Simulation summary

| compound | symmetry | case | method | calculated band gap [eV] |
|---|---|---|---|---|
| Ni7In2Si8O26 | P1 | - | hybrid DFT (HSE06) | 4.95 |
| LiAl(CN<sub>2</sub>)<sub>2</sub> | C2/m | start: r²SCAN | GW (G0W0 from r2SCAN) | 6.13 |